First-principles data

Compound, Space group, System, Theory, Volume per atom [Å3/atom]
Hf2CN4, P-3m1, +2% uniaxial strain along [0001], PET-OMat-S (machine-learned potential), 12.5